DFT results

Calculations on the neutral point defect V$_{Tl}$ (site 2 of 2) in SrTl$_2$SnCl$_6$ (R3, #146) (30-atom supercell, referenced to the pure elements) with SevenNet-l3i5 (machine-learned potential) yield a formation enthalpy of 1.20 eV.
Calculations on the neutral point defect V$_{Ba}$ (next to 9 Ba, 2 In and 2 Mg) in Ba$_6$Mg$_2$In (Fmmm, #69) (27-atom supercell, referenced to the pure elements) with r²SCAN+SOC (remark: doubtful: it includes the strain energy of another functional's geometry) yield a formation enthalpy of 1.55 eV.